DFT results

Q: What does PET-OMAD-S (machine-learned potential) give for CuMgPtSb in F-43m?
A: The lowest optical phonon at the zone centre (negative if imaginary) is 52.88 cm⁻¹.

Task: estimate the HSE06 hybrid DFT result for In<sub>4</sub>Al<sub>3</sub>N<sub>7</sub> in R3m.
Answer: density 5.721 g/cm³, mean distance to the nearest neighbour 1.986 Å, lattice constant a 3.332 Å, lattice constant c 57.82 Å and mean distance from the N site to its 4 nearest neighbours 2.052 Å

Q: What does DFT (PBEsol) give for Au3BiTe4 in C2/m?
A: The formation energy is -0.07 eV per atom.

Task: estimate the AM05 result for Sr<sub>2</sub>SnSe<sub>3</sub> in P-3m1.
Answer: hole mass (harmonic mean over directions) 0.447 m_e